W on In's site next to a vacancy of Ga in InGaZnO4 [P2/m] (Ga and Zn ordered in rows, charge +2, spin 1, on the In site with 6 O at a mean 2.19 Å, about C1 symmetry, nucleus: Zn with 4 O at 1.92 to 2.00 Å, 4.09 Å from the atom with the most spin) was studied in PBEsol on HSE06 geometries (remark: the sign means little, as η is near 1), where its quadrupole coupling eQVzz/h of ⁶⁷Zn equals -12.6 MHz.
Within PBE0-D3(BJ)//ωB97X-D3(BJ), the gas-phase dissociation AlMe2(tBu) → AlMe2 + tBu (remark: not checked against measurements) is found to have a bond dissociation energy at 0 K of 2.73 eV.
A complex of hydrogen in an interstitial position and a silicon-on-aluminum substitution in α-Al2O3 [R-3c, rhombohedral] (charge -1, C3 symmetry, atom: the defect's H, with 1 Si and 1 Al as neighbours) was studied in DFT (r2SCAN), where its single-atom (Einstein) wavenumber (stiffest axis, with all other atoms held) equals 2802 cm-1, its single-atom (Einstein) wavenumber (middle axis, with all other atoms held) equals 1284 cm-1 and its single-atom (Einstein) wavenumber (softest axis, with all other atoms held) equals 1279 cm-1.
Within r²SCAN-D4/SMD//B3LYP-D4 with no outer waters and a literature proton hydration energy, [Ru(C5H7O2)(H2O)4]2+ = [Ru(C5H7O2)(OH)(H2O)3]+ + H+ (aqueous) (ligand, in any protonation state: acetylacetonate) (remark: the same calculation in ωB97M-V/SMD missed its lab check; the method's mean absolute error on like measurements is 4.0 log units) is found to have a pKa at 25 °C of 1.0.
Within r²SCAN ΔSCF on r²SCAN+rVV10 geometries, a surface Hf atom (bonded to 4 O and 2 H; 0.9 Å below the adsorbate-free surface's top heavy atom) beside reacted SiH4 (split into SiH3 (on Hf and O) and H (on Hf)) on bare monoclinic HfO2(001) (coverage 0.95 per nm²) (remark: its lab check passed, but had no case like this; the surface is metastable, as it has a lower form; its calibration, in a metal, may not carry over; other products may be lower; less sure for a transition metal in a compound) is found to have a core-level Hf 4f7/2 binding energy (from the vacuum level of the adsorbate-free surface, calibrated to one measured line) of 21.99 eV.
wurtzite AlN with Gd on 33.3% of the cation sites ((0001) film at -1% biaxial strain, one quasi-random Al32Gd16N48 cell) was studied in DFT (r2SCAN) (remark: the same calculation in r2SCAN+rVV10 missed its lab check), where its electromechanical coupling kt² equals 7.3 %.
the gas-phase dissociative ionization e⁻ + GeCl3(Me-amd) → GeCl2(Me-amd)⁺ + Cl + 2 e⁻ (Me-amd: N,N'-dimethylacetamidinato) was studied in PBE0-D3(BJ)//ωB97X-D3(BJ) (remark: not checked against measurements), where its thermochemical threshold energy at 0 K equals 9.56 eV.
Within rev-vdW-DF2, CHCHCHC adsorbed on Ru(0001) with an O precoverage of 9.8 nm⁻² (1.02 nm² cell) (remark: this method missed its lab check on clean surfaces) is found to have a formation energy (against CH4(g) and H2(g)) of 4.57 eV and a change in adsorption energy from the clean surface (positive if weaker) of 1.56 eV.
The etch step *OH + *OH → *O + H2O(g) (H2O forming from OH and a neighbouring OH; once the site has reacted with 2 HF) on SrTiO3(001) (tetragonal phase, TiO2 termination, no adsorbates) (1.21 nm² cell) was studied in transition-state theory on HSE06-D3(BJ)//r²SCAN+rVV10 (remark: not checked against measurements; the initial surface may have a lower form; the products lie above the transition state), where its log10 of the rate constant of crossing the barrier in s⁻¹ (25 °C) equals -1.5, its log10 of the rate constant of crossing the barrier in s⁻¹ (250 °C) equals 4.6 and its log10 of the rate constant of crossing the barrier in s⁻¹ (600 °C) equals 7.9.
Ga-site Se in free-standing GaSe single layer was studied in rev-vdW-DF2 (remark: such values missed their lab check), where its transition level above valence band (+1/0) equals 0.08 eV, its transition level below conduction band (+1/0) equals 1.79 eV, its transition level relative to the vacuum level (+1/0) equals -5.94 eV, its transition level above valence band (0/-1) equals 0.91 eV, its transition level below conduction band (0/-1) equals 0.95 eV and its transition level relative to the vacuum level (0/-1) equals -5.11 eV.
A vacancy on the silicon sublattice in beta-Si3N4 [P6_3/m, hexagonal] (charge -1, spin 1/2, about C1 symmetry, nucleus: N with 3 Si at 1.74 to 1.75 Å, 2.59 Å from the atom with the most spin) was studied in hybrid DFT (HSE06), where its net p spin on the atom (in its PAW sphere) equals 0.066 electrons.
Mo(NH2)F6* → Mo(NH2)F5* + F* on the Mo/N-terminated β-Mo2N(001) surface was studied in r²SCAN+rVV10//rev-vdW-DF2 (remark: the same calculation in rev-vdW-DF2 missed its lab check; may include the slab's own magnetism; the program warned about an electronic state), where its activation barrier from the adsorbed reactant equals 0.15 eV.
Within HSE06 on r²SCAN geometries, an O atom (bonded to 2 In, 1 Ga and 1 Zn; 2.94 Å from the defect) at an O vacancy (charge 0; the missing O was bonded to 1 In, 1 Ga and 1 Zn; nearest metals Ga at 1.4 Å, In at 1.8 Å, Zn at 2.0 Å, In at 3.6 Å and In at 3.8 Å) in amorphous In-Ga-Zn oxide (In:Ga:Zn = 2:1:1) (remark: such values missed their lab check; a learned potential made the glass) is found to have a quadrupole coupling C_Q of ¹⁷O of 0.94 MHz.
Within TASK, V_O plus 2 N replacing 2 neighboring O, near the a-Al2O3/a-InGaZnO4 heterointerface (2.4 Å into the amorphous InGaZnO4 from interface 1) (remark: one site in one model; a nearby site is lower; a lower state of another sort isn't counted; the defect moves or rebonds away from this site; includes a wider rearrangement of the stack; the same calculation in HSE06 missed its lab check) is found to have a transition level above valence band of amorphous InGaZnO4 (+4/+3) of 1.36 eV, a transition level above valence band of amorphous InGaZnO4 (+4/0) of 1.16 eV and a transition level above valence band of amorphous InGaZnO4 (+3/0) of 1.09 eV.
Within ωB97X-D3(BJ), the gas-phase reaction HfCp2Cl2 + Si(OH)(CH3)(OSiH3)2 → Hf(OSi(CH3)(OSiH3)2)Cp2Cl + HCl (second reactant: a molecular model of a silanol beside a methyl; surface modeled: a low-k organosilicate) is found to have a reaction entropy at 298 K and 1 bar of -64.7 J/(mol K) and a zero-point contribution to the reaction enthalpy of -8.8 kJ/mol.
gaseous Zr(OiPr)2⁻ (doublet, anion of: diisopropoxozirconium) was studied in ωB97X-D3(BJ), where its zero-point energy equals 5.309 eV.
adsorbed H2O2 on clean NiAl(110) (coverage 1.08 per nm², intact) was studied in r²SCAN+rVV10 (remark: this method missed its lab check; at best metastable, as a reacted form is lower in r2SCAN+rVV10), where its adsorption energy (negative if bound) equals -0.76 eV.
the reaction cyclo[C(CH2CH3)(O)CHCHCHCHCH]* → CH3CH2C(O)CHCHCHCHCH* on Mo(110) was studied in rev-vdW-DF2 (remark: this method missed its lab check), where its activation barrier from the adsorbed reactant equals 0.44 eV.
Within CCSD(T)//ωB97X-D3(BJ), the gas-phase dissociative ionization e⁻ + GeH2(iPr) → GeH(iPr) + H⁺ + 2 e⁻ (remark: not checked against measurements) is found to have a thermochemical threshold energy at 0 K of 16.02 eV.
Within r²SCAN-D4//ωB97X-D3(BJ), the gas-phase ion-pair dissociation e⁻ + TiHCl3 → TiCl3⁺ + H⁻ + e⁻ (remark: not checked against measurements) is found to have a thermochemical threshold energy at 0 K of 10.25 eV.
Within B2GP-PLYP-D3(BJ)//ωB97X-D3(BJ), the gas-phase ion-pair formation e⁻ + tBuI → CH3CICH3⁺ + CH3⁻ + e⁻ (parent molecule: tert-butyl iodide) (remark: not checked against measurements) is found to have a thermochemical threshold energy at 0 K of 10.74 eV.
Within LAK on r²SCAN geometries, an O atom (bonded to 2 In and 1 Ga; to 3 In and 1 Ga without the defect; 2.41 Å from the defect) at an O vacancy (charge +2; the missing O was bonded to 2 In and 1 Ga; nearest metals Ga at 2.5 Å, In at 2.5 Å, In at 2.6 Å, Ga at 2.7 Å and In at 3.4 Å) in amorphous In-Ga-O with In:Ga = 1:1 (remark: such values missed their lab check; a learned potential made the glass) is found to have a quadrupole coupling C_Q of ¹⁷O of 4.75 MHz.
the saddle point for the gas-phase RhCl3 + Al(C2H5)3 → Rh(C2H5)Cl2 + Al(C2H5)2Cl ligand-exchange reaction (singlet path, step 2 of 2) was studied in ωB97X-D3(BJ), where its Rh-C Mayer bond order (longer additional bond between the two reactants) equals 0.13 and its total Hirshfeld charge on the first reactant's atoms equals -0.38 e.
Within PBEsol on r²SCAN+rVV10 geometries, an unsupported (001) nanosheet comprising 6 cationic layers of orthorhombic Pca21-HfO2 (polar axis c, 1×2 cell, with 2 × (OH⁻ added on the positive face and H⁺ added on the negative face), doped with 2 Sc for Hf and 1 O vacancy per 52 Å² cell, dopants in the outermost cation layer at the polarization's negative face) (remark: the same calculation in r2SCAN+rVV10 missed its lab check) is found to have a segregation energy from the film's middle (negative if favorable) of -0.327 eV per Sc.